1. GaInB2As4 (space group P4/mmm): PBEsol formation energy 0.74 eV/atom